{"formula": "hafnium cobalt germanide Hf₄Co₇Ge₆", "sg": "Im-3m", "case": "substitutional La on the Hf site (La_Hf), substituted fraction x = 1/8", "xc": "r2SCAN+rVV10", "average DOS within approximately ±0.4 eV of the Fermi level [states/eV per atom]": 0.454}
{"formula": "Hf5Ru3", "sg": "P4/mmm", "xc": "r²SCAN", "a [angstrom]": 3.242, "c [angstrom]": 13.69}